Calculated properties

formula  case  method  remark  result
amorphous In-Ga-Zn oxide (In:Ga:Zn = 2:1:2)  O atom (bonded to 3 In and 1 Zn; 3.40 Å from the defect) at interstitial H (charge -1; as a hydroxyl; nearest metals In at 2.6 Å, Zn at 2.6 Å, Zn at 2.6 Å, In at 2.7 Å and In at 2.8 Å)  r2SCAN  such values missed their lab check; a learned potential made the glass; it may ionize in a larger cell; metals trap two of the electrons, and in HSE06 such forms are almost never as stable as charge +1  NQCC C_Q for ¹⁷O -3.54 MHz; electric-field-gradient (EFG) asymmetry η 0.64
In-Ga-O in the amorphous phase (In:Ga at. ratio 1:2)  O atom (bonded to 2 In and 2 Ga at 1.91 to 2.48 Å), defect-free, melt-quenched sample 7  r2SCAN  such values missed their lab check; a learned potential made the glass  NQCC C_Q for ¹⁷O 3.23 MHz; electric-field-gradient (EFG) asymmetry η 0.73
amorphous Ga-Zn oxide (Ga:Zn = 1:5)  O atom (bonded to 4 Zn at 1.93 to 2.02 Å), defect-free, quenched sample 5  HSE06 on r2SCAN geometries  such values missed their lab check; a learned potential made the glass  NQCC C_Q for ¹⁷O 1.93 MHz
a-InGaZnO (In:Ga:Zn = 4:1:1)  O atom (bonded to 1 In, 1 Ga and 1 Zn; 2.80 Å from the defect) at an O vacancy holding two H (charge +2; as one H on metal and a hydroxyl; the missing O was bonded to 4 In; nearest metals In at 2.1 Å, In at 2.3 Å, In at 2.5 Å, In at 2.6 Å and Ga at 3.3 Å)  HSE06 on r2SCAN geometries  such values missed their lab check; a learned potential made the glass  NQCC C_Q for ¹⁷O 4.78 MHz
a-InGaZnO (In:Ga:Zn = 1:1:4)  O atom (bonded to 4 Zn; 3.49 Å from the defect) at an O vacancy holding one H (charge -1; as H on metal; the missing O was bonded to 1 In and 2 Zn; nearest metals Zn at 1.6 Å, Zn at 1.8 Å, In at 1.8 Å, Zn at 2.8 Å and In at 2.9 Å)  LAK on r2SCAN geometries  such values missed their lab check; a learned potential made the glass; metals trap two of the electrons, and in HSE06 such forms are almost never as stable as charge +1  NQCC C_Q for ¹⁷O 0.87 MHz
Ga-Zn-O in the amorphous phase (Ga:Zn at. ratio 1:1)  O atom (bonded to 1 Ga and 2 Zn; 3.01 Å from the defect) at an O vacancy (charge +2; the missing O was bonded to 2 Ga and 1 Zn; nearest metals Zn at 2.5 Å, Ga at 2.9 Å, Ga at 2.9 Å, Zn at 2.9 Å and Ga at 3.1 Å)  LAK on r2SCAN geometries  such values missed their lab check; a learned potential made the glass; includes a lasting rearrangement of the glass  NQCC C_Q for ¹⁷O 4.30 MHz
amorphous In-Ga-Zn oxide (In:Ga:Zn = 1:3:6)  O atom (bonded to 2 Ga and 1 Zn; 2.41 Å from the defect) at interstitial H (charge -1; as H on metal; nearest metals Zn at 1.7 Å, Ga at 1.9 Å, Zn at 2.1 Å, Ga at 2.4 Å and Zn at 2.9 Å)  HSE06 on r2SCAN geometries  such values missed their lab check; a learned potential made the glass; usually not the lowest form at this charge  NQCC C_Q for ¹⁷O 5.54 MHz
a-InGaZnO (In:Ga:Zn = 1:4:1)  O atom (bonded to 2 In and 2 Ga; 2.70 Å from the defect) at an O vacancy holding one H (charge -1; as H on metal; the missing O was bonded to 1 In and 3 Ga; nearest metals Ga at 1.8 Å, Ga at 2.0 Å, In at 2.5 Å, Ga at 2.5 Å and Ga at 3.1 Å)  LAK on r2SCAN geometries  such values missed their lab check; a learned potential made the glass; metals trap two of the electrons, and in HSE06 such forms are almost never as stable as charge +1  NQCC C_Q for ¹⁷O -2.63 MHz